| crystal | space group | case | theory | remark | substitutional energy [eV] |
|---|---|---|---|---|---|
| AlSc<sub>3</sub>N<sub>4</sub> | #65 | carbon replacing nitrogen (next to 1 Al and 5 Sc), 1 in 16 | PBE | doubtful: it includes the strain energy of another functional's geometry | 3.8 |
| C11b NbSi2 | I4/mmm | Ge substituting for Si, 1 in 18 | PBE | doubtful: it includes the strain energy of another functional's geometry | 0.4 |
| GaAlN2 | R3m | Pb substituting for Al, 1 in 7 | SevenNet-l3i5+D3(BJ) (machine-learned potential) | - | 5.4 |
| MnS | #166 | antimony replacing manganese, 1 in 14 | PET-OMat-S (machine-learned potential) | - | 2.0 |
| Ag2GaAlSe4 | I-4 | Ge substituting for Ga, 1 in 4 | RPBE | doubtful: it includes the strain energy of another functional's geometry | 1.5 |
| K2ZrO3 | Pnma | Ba substituting for K, 1 in 8 | r2SCAN | doubtful | 0.4 |
| Ge<sub>5</sub>SiN<sub>8</sub> | #166 | boron replacing germanium (4-fold site), 1 in 10 | PET-OMat-S (machine-learned potential) | - | 1.7 |
| In<sub>2</sub>Pt<sub>8</sub>As | #123 | lead replacing indium, 1 in 8 | PBEsol | - | 1.2 |